Simulation summary

- Cr2FO3 (Pmc2_1): PBE+U formation energy -2.3 eV atom⁻¹
- beryllium scandium fluoride (Be2ScF7) (C2/c): PBE0 formation energy -3.7 eV atom⁻¹
- LaPdIn (P-62m): DFT (PBE) formation energy -0.8 eV atom⁻¹
- potassium actinium tantalum oxide (K3Ac2Ta3O12) (R-3): HSE06 hybrid DFT mean atomic volume 14 Å³ per atom
- cesium lithium manganese phosphide (CsLiMn2P2) (P4/nmm): r2SCAN+rVV10 magnetic moment 0.0 μB per atom
- AgBiBr2S (Cmcm): optB86b-vdW mean atomic volume 26 Å³ per atom
- Aurivillius oxyfluoride Bi2F4NiO2 (I4/mmm): r2SCAN meta-GGA formation energy -2.0 eV atom⁻¹
- rubidium cobalt sulfide (RbCoS2) (C2/c): r2SCAN meta-GGA largest atom-resolved magnetic moment 2.22 Bohr magnetons, magnetization 0.06 T, spin polarization ratio at the Fermi energy (absolute value) 2 %, min(E_non-FM) − EFM -71 meV per magnetic atom
- calcium rhodium oxide (Ca2Rh3O8) (R-3m): r2SCAN meta-GGA (remark: the magnetic order is undecided) largest atom-resolved magnetic moment 0.41 Bohr magnetons, magnetization 0.07 T, spin polarization ratio at the Fermi energy (absolute value) 91 %, min(E_non-FM) − EFM -6 meV per magnetic atom
- Bi2CuS2Cl3 (C2/m): HSE06 hybrid DFT calculated band gap Eg 1.5 eV
- beryllium vanadium oxide (BeV2O6) (I4/mmm): r2SCAN meta-GGA calculated smallest valence-to-conduction band separation at the same k-point 3.05 eV
- BrC3N (P2_1/m): r2SCAN+D4 magnetic moment 0.0 μB per atom
- NaPb3 (Pm-3m): DFT (PBE) density 8.82 g/cm³, energy relative to the most stable decomposition products -17 meV atom⁻¹, energy of cohesion 2.59 eV atom⁻¹, N(EF) 0.57 per eV per atom
- F2FeO6S2 (C2): PBEsol+U+V (U and V by linear response) band gap calculated with PBEsol+U+V 5.34 eV
- cubic AsCa3N: AFQMC on cohesion (against r2SCAN+rVV10) auxiliary-field quantum Monte Carlo correction to the cohesive energy -0.40 eV atom⁻¹
- cesium sodium gallium fluoride (Cs2NaGaF6) (Fm-3m): HSE06 hybrid DFT calculated smallest valence-to-conduction band separation at the same k-point 8.41 eV, density 4.67 g/cm³, energy relative to the most stable decomposition products 10 meV atom⁻¹